cubic Y<sub>2</sub>O<sub>3</sub> in Ia-3, cubic, chlorine on the oxygen site / DD-RSH-CAM (remark: a lower state may be missing; the host's gap may be too wide; this method missed its lab check) / charge-state transition level (+1/0) referenced to the VBM 5.91 eV / charge-state transition level (+1/0) under the CBM 1.17 eV
Cl adsorbed on free-standing monolayer 1T-SnS<sub>2</sub> / dielectric-dependent range-separated hybrid r²SCAN (remark: such values missed their lab check) / charge-state transition level (+1/-1) referenced to the VBM 2.16 eV / charge-state transition level (+1/-1) under the CBM 1.43 eV / position of the +1/-1 defect transition level relative to E<sub>vac</sub> -5.87 eV
monoclinic Ga<sub>2</sub>O<sub>3</sub>, silver on the gallium site, Ga site with 6 O ligands, mean bond length 2.00 Å, net spin moment 1 μB when the charge is +1 and 2 μB when it is 0 / HISS (remark: this method missed its lab check) / charge-state transition level (+1/0) referenced to the VBM 1.36 eV / charge-state transition level (+1/0) under the CBM 4.03 eV
an adatom of Au on free-standing monolayer 1T-HfSe2 / HSE06 (remark: a charge is only barely stable; such values missed their lab check) / charge-state transition level (0/-1) referenced to the VBM 1.30 eV / charge-state transition level (0/-1) under the CBM 0.07 eV / position of the 0/-1 defect transition level relative to E<sub>vac</sub> -4.84 eV
rhombohedral Sb<sub>2</sub>Te<sub>3</sub>, chromium on the antimony site / HSE06 (remark: an unsure finite-size correction; spin-orbit coupling matters here, and is left out; less sure for a partly filled d or f shell; this method missed its lab check) / charge-state transition level (0/-1) referenced to the VBM 0.13 eV / charge-state transition level (0/-1) under the CBM 0.31 eV
Au-for-S substitution in a freestanding 1T-phase HfS<sub>2</sub> monolayer / dielectric-dependent range-separated hybrid r²SCAN (remark: a shallow level, mostly set by the cell's size; depends on the cell's size; such values missed their lab check) / charge-state transition level (+1/0) referenced to the VBM 2.40 eV / charge-state transition level (+1/0) under the CBM 0.66 eV / position of the +1/0 defect transition level relative to E<sub>vac</sub> -5.10 eV
zinc-blende GaAs in F-43m, cubic, tellurium on the arsenic site / DD-RSH-CAM + a hydrogenic model with r²SCAN's band mass (remark: spin-orbit coupling matters here, and is left out; this method missed its lab check) / charge-state transition level (+1/0) referenced to the VBM 1.57 eV / charge-state transition level (+1/0) under the CBM 0.00 eV; vs measured: GaAs (F-43m): defect level below the conduction band 5.8 meV (for Te, donor, As site), defect level below the conduction band 0.006 eV (for Te, simple donor)
ordered Hf<sub>0.5</sub>Zr<sub>0.5</sub>O<sub>2</sub> in P-1, triclinic, gold on the zirconium site, atomically ordered alloy / HSE06 (remark: spin-orbit coupling matters here, and is left out; less sure for a partly filled d or f shell; the host's gap may be too narrow) / charge-state transition level (+1/-1) referenced to the VBM 1.37 eV / charge-state transition level (+1/-1) under the CBM 4.08 eV / charge-state transition level (-1/-2) referenced to the VBM 3.38 eV / charge-state transition level (-1/-2) under the CBM 2.07 eV / charge-state transition level (-2/-3) referenced to the VBM 3.80 eV / charge-state transition level (-2/-3) under the CBM 1.65 eV
an adatom of Li on free-standing monolayer 2H-WSe2 / r²SCAN+rVV10 + SOC (remark: depends on the cell's size; a carrier spreads over the cell; such values missed their lab check) / charge-state transition level (+1/0) referenced to the VBM 1.02 eV / charge-state transition level (+1/0) under the CBM 0.39 eV / position of the +1/0 defect transition level relative to E<sub>vac</sub> -4.07 eV / charge-state transition level (0/-1) referenced to the VBM 1.80 eV / charge-state transition level (0/-1) under the CBM -0.39 eV / position of the 0/-1 defect transition level relative to E<sub>vac</sub> -3.29 eV
free-standing InSe monolayer with an Pd adatom / rev-vdW-DF2 (remark: such values missed their lab check) / charge-state transition level (+1/0) referenced to the VBM -0.21 eV / charge-state transition level (+1/0) under the CBM 1.67 eV / position of the +1/0 defect transition level relative to E<sub>vac</sub> -6.37 eV
alpha-Al<sub>2</sub>O<sub>3</sub>, vacancy on the aluminum sublattice, N↑ − N↓ equivalent to 2 μB at q = -1 and 1 μB at q = -2, higher-lying local minimum at q = -1 / HSE06 / charge-state transition level (-1/-2) referenced to the VBM 1.63 eV / charge-state transition level (-1/-2) under the CBM 6.49 eV
monoclinic ZrO2 in P21/c, interstitial Pt / G0W0@r²SCAN + r²SCAN relaxation energies (remark: a lower state may be missing; spin-orbit coupling matters here, and is left out; less sure for a partly filled d or f shell; the host's gap may be too narrow; not converged with the cell's size; not checked against measurements) / charge-state transition level (+2/0) referenced to the VBM 3.33 eV
neighbouring Ge_B + V_N pair in unsupported monolayer h-BN / dielectric-dependent range-separated hybrid r²SCAN (remark: a charge is only barely stable; such values missed their lab check) / charge-state transition level (+2/+1) referenced to the VBM 0.06 eV / position of the +2/+1 defect transition level relative to E<sub>vac</sub> -7.79 eV
alpha-Ge, arsenic on a lattice site / HSE06 + a hydrogenic model with r²SCAN's band mass (remark: an unsure finite-size correction; spin-orbit coupling matters here, and is left out; too shallow, from the light mass at Γ; not converged with the cell's size; this method missed its lab check) / charge-state transition level (+1/0) referenced to the VBM 0.76 eV / charge-state transition level (+1/0) under the CBM 0.00 eV; vs measured: Ge (Fd-3m): defect level below the conduction band 0.013 eV (for As, donor, substitutional); Ge (diamond, Fd-3m): defect level below the conduction band 0.013 eV (for As, donor)
In on Te's site in free-standing monolayer 2H-MoTe2 / HSE06 (remark: such values missed their lab check) / charge-state transition level (+1/0) referenced to the VBM 0.13 eV / charge-state transition level (+1/0) under the CBM 1.44 eV / position of the +1/0 defect transition level relative to E<sub>vac</sub> -5.09 eV / charge-state transition level (0/-1) referenced to the VBM 1.01 eV / charge-state transition level (0/-1) under the CBM 0.56 eV / position of the 0/-1 defect transition level relative to E<sub>vac</sub> -4.21 eV
ordered ZnSe<sub>0.25</sub>S<sub>0.75</sub> in P-43m, cubic, arsenic on the selenium site, atomically ordered alloy / HSE06 (remark: the host's gap may be too narrow; not checked against measurements) / charge-state transition level (+1/0) referenced to the VBM 0.50 eV / charge-state transition level (+1/0) under the CBM 2.53 eV / charge-state transition level (0/-1) referenced to the VBM 0.93 eV / charge-state transition level (0/-1) under the CBM 2.10 eV
an extra Ru atom in amorphous Si3N4, mean over cells' lowest sites / HSE06 on r²SCAN geometries (remark: not checked against measurements; a learned potential made the glass; the guest binds to a flaw of the glass in some cells; charge or spin leaves the guest in some cells; an electronic state is unsure; inside a band) / charge-state transition level (+4/+3) referenced to the VBM -0.53 eV
α-quartz SiO<sub>2</sub> in P3<sub>2</sub>21, trigonal, tin–magnesium complex (Sn<sub>Si</sub>–Mg<sub>Si</sub>), net spin moment: 1 μB for charge +1, 0 μB for charge 0 / HSE06 (remark: it has rearranged away from the named sites; the same atoms are lower as another defect) / charge-state transition level (+1/0) referenced to the VBM 1.61 eV / charge-state transition level (+1/0) under the CBM 6.21 eV
C in Fd-3m, cubic, technetium on a lattice site, ground-state configuration in each charge state / DD-r²SCAN / charge-state transition level (0/-1) referenced to the VBM 3.13 eV / pressure derivative of the (0/-1) level position above the valence-band maximum 1 meV/GPa / pressure derivative of the (0/-1) level depth below the conduction-band minimum 5 meV/GPa
O-site N in amorphous In-Ga mixed oxide ([In]:[Ga] = 3:1), average over 6 sites with 3 In and 1 Ga in the first shell of the replaced oxygen / HSE06 (remark: a learned potential made the glass; not checked against measurements, and a related check on crystals missed) / charge-state transition level (+1/-1) referenced to the VBM 1.71 eV
HfO2 in Pca21, Si on O's site, on the 4a site with 3 Hf + 1 O neighbours at a mean 2.21 Å / DD-RSH-CAM (remark: an unsure finite-size correction) / charge-state transition level (+6/+2) referenced to the VBM 4.23 eV / charge-state transition level (+6/+2) under the CBM 2.87 eV
alpha-Si<sub>3</sub>N<sub>4</sub>, zinc on the silicon site, Wyckoff position 6c, coordinated by 4 N at an average distance of 1.73 Å / HSE06 (remark: the host's gap may be too narrow) / charge-state transition level (0/-1) referenced to the VBM 0.81 eV / charge-state transition level (0/-1) under the CBM 5.33 eV / charge-state transition level (-1/-2) referenced to the VBM 1.55 eV / charge-state transition level (-1/-2) under the CBM 4.58 eV
substitutional defect Pt_Mo in an unsupported 2H-MoS<sub>2</sub> sheet one monolayer thick / r²SCAN+rVV10 (remark: such values missed their lab check) / charge-state transition level (0/-1) referenced to the VBM 1.32 eV / charge-state transition level (0/-1) under the CBM 0.45 eV / position of the 0/-1 defect transition level relative to E<sub>vac</sub> -4.84 eV / charge-state transition level (-1/-2) referenced to the VBM 2.32 eV / charge-state transition level (-1/-2) under the CBM -0.55 eV / position of the -1/-2 defect transition level relative to E<sub>vac</sub> -3.84 eV
an adatom of Al on free-standing monolayer PdSe2 (pentagonal) / r²SCAN+rVV10 (remark: such values missed their lab check) / charge-state transition level (+1/0) referenced to the VBM 0.47 eV / charge-state transition level (+1/0) under the CBM 1.14 eV / position of the +1/0 defect transition level relative to E<sub>vac</sub> -5.14 eV / charge-state transition level (0/-1) referenced to the VBM 1.10 eV / charge-state transition level (0/-1) under the CBM 0.51 eV / position of the 0/-1 defect transition level relative to E<sub>vac</sub> -4.51 eV